Simulation summary

diffusion of the pair of substitutional Cu and a vacancy on Al sites in bulk CsCl-type IrAl
functional: RPBE
remark: not checked against measurements
migration energy (E$_{m}$): 2.30 eV